Within PBEsol, ordered Zr0.75Ti0.25O2 in P-43m (5 GPa) is found to have a hole effective mass mh* harmonically averaged over directions of 2.216 m0.

Within rev-vdW-DF2+U, Cu2ZnZrSSe3 in P1 is found to have a hole effective mass mh* harmonically averaged over directions of 0.616 m0.

Ag3 As1 O3 in R3c was studied in LDA, where its hole effective mass mh* harmonically averaged over directions equals 1.051 m0.

C5H12Cl2N4OZn in P-1 (3 GPa) was studied in mTASK (remark: doubtful), where its hole effective mass mh* harmonically averaged over directions equals 5.295 m0.

Within r2SCAN+D3(BJ), C6H2B2Cl2Se4 in P-1 (remark: doubtful) is found to have a hole effective mass mh* harmonically averaged over directions of 3.505 m0.

Within PBEsol+D3, CsBe4As3 in P4/mmm (+3% uniaxial strain along [001], other dimensions held) is found to have a hole effective mass mh* harmonically averaged over directions of 0.245 m0, an elastic strain energy of 3.743 meV atom⁻¹ and a uniaxial stress (tension positive) of 2.203 GPa.

Cs2 La1 O4 Y1 in P2/m was studied in SCAN+rVV10, where its hole effective mass mh* harmonically averaged over directions equals 1.079 m0 and its optical transition energy (median) equals 9.472 eV.

Within r2SCAN, Cd3 Mg1 Se6 Zn2 in Cm (-1.5% equibiaxial strain in (001)) is found to have a hole effective mass mh* harmonically averaged over directions of 0.364 m0, an elastic strain energy of 2.853 meV atom⁻¹ and an average in-plane stress (tensile positive) of -1.094 GPa.

Cl2 F1 La1 in R3m was studied in LDA, where its hole effective mass mh* harmonically averaged over directions equals 1.247 m0.

Within PBEsol, Al1 O6 Sc1 Zn3 in R3m is found to have a hole effective mass mh* harmonically averaged over directions of 1.083 m0.

Zn6SSe2Te3 in Aem2 was studied in LDA, where its hole effective mass mh* harmonically averaged over directions equals 0.176 m0.

Within r2SCAN, Ag2CdSiSe3Te in Cm (at 0.5 GPa) is found to have a hole effective mass mh* harmonically averaged over directions of 0.822 m0.

Br1 P1 Po1 in P3m1 was studied in r2SCAN+D3(BJ), where its hole effective mass mh* harmonically averaged over directions equals 0.186 m0, its polycrystalline shear modulus in the Voigt-Reuss-Hill approximation equals 21.91 GPa, its E_Hill equals 52.65 GPa, its C11 equals 81.57 GPa and its C12 equals 21.94 GPa.

C3 I3 N3 in R-3c (3 GPa) was studied in rVV10, where its hole effective mass mh* harmonically averaged over directions equals 1.556 m0.

Within r2SCAN, wurtzite MgSe in P63mc (-2.25% uniaxial strain along [11-20]) is found to have a hole effective mass mh* harmonically averaged over directions of 0.717 m0, an elastic strain energy of 2.149 meV atom⁻¹ and a uniaxial stress (tension positive) of -1.164 GPa.

Cs1 In1 Mo2 O8 in P-3m1 (uniaxially strained by +1.2% along [11-20]) was studied in r2SCAN (remark: doubtful), where its hole effective mass mh* harmonically averaged over directions equals 3.404 m0.

Br1 F1 Na1 in I4/mmm was studied in LDA, where its hole effective mass mh* harmonically averaged over directions equals 1.159 m0.

CH3Cl3Sn in Pnma (6 GPa) was studied in rVV10 (remark: doubtful), where its hole effective mass mh* harmonically averaged over directions equals 1.339 m0.

Within r2SCAN+D3(BJ), PS3F in Pc is found to have a hole effective mass mh* harmonically averaged over directions of 1.206 m0.

Within PBEsol, CdZn3Se3Te in Ima2 is found to have a hole effective mass mh* harmonically averaged over directions of 0.192 m0 and a relative energy E_rel (reference: R3m ordering) of 2.866 meV atom⁻¹.

AgAl3P2Se2 in P-4m2 was studied in HLE17 (remark: doubtful), where its hole effective mass mh* harmonically averaged over directions equals 1.205 m0.

Within vdW-DF3-opt1, C28H14S2 in P-1 is found to have a hole effective mass mh* harmonically averaged over directions of 2.405 m0.

Al1 Ga4 In2 P7 in R3m was studied in PBEsol, where its hole effective mass mh* harmonically averaged over directions equals 0.244 m0.

ordered MgSn0.5Si0.5As2 in I-4 was studied in LDA, where its hole effective mass mh* harmonically averaged over directions equals 0.247 m0.